First-principles data

Q: What does HSE give for the Ti interstitial (Ti(i)) in 2H-WS2 [P63/mmc, #194] (remark: a lower state may be missing; a less sure level; may be too deep; less sure for a partly filled d or f shell; this method missed its lab check)?
A: The transition level above valence band (+1/0) is 1.50 eV and the transition level below conduction band (+1/0) is 0.09 eV.

Task: estimate the ωB97X-D3(BJ) result for gaseous Ir(N2)⁺ (triplet, cation of: (dinitrogen)iridium).
Answer: harmonic wavenumber (mode 1 of 4 in ascending order) 309 cm-1, harmonic wavenumber (mode 2 of 4 in ascending order) 310 cm-1, harmonic wavenumber (mode 3 of 4 in ascending order) 390 cm-1 and harmonic wavenumber (mode 4 of 4 in ascending order) 2462 cm-1

Task: estimate the r2SCAN-D4//ωB97X-D3(BJ) result for the gas-phase dissociative ionization e⁻ + ZnCl(OMe) → Zn(OMe)⁺ + Cl + 2 e⁻ (remark: not checked against measurements).
Answer: thermochemical threshold energy at 0 K 12.91 eV

Q: What does ωB97M-V//ωB97X-D3(BJ) give for gaseous Rh(MeCp)(cod) (name: (1,5-cyclooctadiene)(methylcyclopentadienyl)rhodium) (remark: not checked against measurements)?
A: The vertical ionization energy is 6.95 eV and the adiabatic ionization energy is 6.40 eV.

Q: What does r²SCAN give for a freestanding [110]-oriented nanowire, 0.6 nm in diameter, of W [Im-3m, #229] (longitudinal transport at 300 K, 8 atoms per period) (remark: not checked against measurements; magnetic here, unlike the bulk, perhaps spuriously)?
A: The ballistic conductance (Fermi level shifted by -0.2 eV) is 4.36 G₀, the ballistic conductance (Fermi level shifted by -0.1 eV) is 4.60 G₀, the ballistic conductance (Fermi level shifted by +0.1 eV) is 2.28 G₀ and the ballistic conductance (Fermi level shifted by +0.2 eV) is 2.32 G₀.

Task: estimate the r2SCAN-D4//ωB97X-D3(BJ) result for the dissociation of gaseous GeN into Ge and N atoms (parent molecule: germanium mononitride) (remark: not checked against measurements; an atom's spin-orbit lowering may be too small).
Answer: bond dissociation energy at 0 K 3.50 eV

Task: estimate the r2SCAN+rVV10 result for the etch step (*O)3Si(OCH3) + H2O(g) → (*O)3Si(OH) + CH3OH(g) (H2O replacing OCH3) on SiO2(101) surface in the α-cristobalite phase with a silanol number of 4.9 OH/nm² (single silanols) (simulation box with 1.63 nm² in-plane area).
Answer: highest occupied level of the slab (after the step, with any gaseous product gone, relative to vacuum) -8.03 eV, lowest unoccupied level of the slab (after the step, with any gaseous product gone, relative to vacuum) -1.50 eV and change in the cell's outward dipole (after the step, with any gaseous product gone, from the surface before the step) -0.01 e Å

Task: estimate the r²SCAN result for the Σ3 [1-10] (55-7)/(-1-13) ATGB in rocksalt MgO (remark: not checked against measurements).
Answer: grain boundary energy 2.474 J/m² and excess volume per area 0.94 Å